We ran DFT-LDA on the (1 0 0) surface plane of BaMnGe (space group #129) (film 3.9 angstroms in thickness) (remark: doubtful: this method may have relaxed the cell to another structure than the given one) and found that its nearest-neighbor distance averaged over all atoms is 2.576 Å, its separation of the film's two opposite outermost atomic planes is 2.921 Å and its min. internuclear distance is 2.334 Å.
When Ga5As2Sb3 (space group Imm2) is calculated with PET-OMat-S (machine-learned potential), the atomic volume is 27.4 Å3/atom.
We ran DFT (PBE) on the (1 1 0) surface plane of WAs2 (space group #12) (film 12.4 angstroms in thickness) and found that its surface formation energy is 0.98 J/m2.
We ran r2SCAN meta-GGA on the (10-10) surface plane of w-BN (film 8.8 angstroms in thickness) and found that its electron affinity is 2.27 eV. Experimentally, BN (cubic, F-43m) has an electron affinity of -0.3 eV.
We ran DFT (PBEsol) on the (1 0 0) surface plane of ordered Sr0.5Ca0.5TiO3 (space group #121) (film 8.1 angstroms in thickness) and found that its electron affinity is 3.72 eV.
We ran HSE06@PBE on the (1 1 0) surface plane of rutile SnO2 (space group #136) (film 10.2 angstroms in thickness) and found that its VBM depth below vacuum is 8.63 eV. When SnO2 (P42/mnm) is measured, the ionisation energy is 7.9 eV.
We ran DFT (PBE) on the (1 0 0) surface plane of ordered Ga0.4Al0.6As0.2Sb0.8 (space group #44) (film 4.3 angstroms in thickness) and found that its VBM depth below vacuum is 4.97 eV.
We ran PBE+D3(BJ) on a Ge substitutional on Sb (Ge(Sb)) (site 3 of 3) in BiSb3S3Te3 (space group #8) (1-in-9 replacement) and found that its length of lattice vector a is 7.037 Å, its b-axis length is 4.085 Å, its lattice parameter c is 19.23 Å, its ⟨d⟩ from the doped site to its 3 NNs is 2.639 Å and its ΔV/V (per-atom volumes) is -1.638 %.